{"compound": "Ga2AlPAs2", "space_group": "I-4m2", "method": "PBEsol", "E_f [eV/atom]": -0.37}
{"compound": "Sr4H4Br3Cl", "space_group": "I4mm", "method": "PBEsol", "E_f [eV/atom]": -1.54}
{"compound": "CsCl-type LuIr", "method": "PET-OMAD-S (machine-learned potential)", "E_f [eV/atom]": -0.81, "observed": "formation enthalpy -171 kJ/mol, or -0.886 eV/atom (298 K, high temperature calorimetry)"}
{"compound": "TaWCo6", "space_group": "P-6m2", "method": "WC", "E_f [eV/atom]": -0.20}
{"compound": "GaIn2", "space_group": "Fm-3m", "method": "r2SCAN", "E_f [eV/atom]": 0.02}
{"compound": "GeSiC2", "space_group": "P-4m2", "method": "PBE", "E_f [eV/atom]": 0.11}
{"compound": "SrSnGe", "space_group": "P-6m2", "method": "PBEsol", "E_f [eV/atom]": -0.46}
{"compound": "KTcS4", "space_group": "I4_1/a", "method": "PBEsol", "E_f [eV/atom]": -0.43}
{"compound": "L12 LaSn3", "space_group": "Pm-3m", "method": "revPBE", "E_f [eV/atom]": -0.50, "observed": "formation enthalpy -253 kJ/mol (AuCu3 type, 298 K, calorimetry)"}
{"compound": "C15 NaAu2", "method": "PET-OMAD-S (machine-learned potential)", "E_f [eV/atom]": -0.31}
{"compound": "LuCuS2", "space_group": "P3m1", "method": "PET-MAD-S 1.6 (machine-learned potential)", "E_f [eV/atom]": -1.59}
{"compound": "KAg3Cl4", "space_group": "Pm-3m", "method": "PBE", "E_f [eV/atom]": -0.79}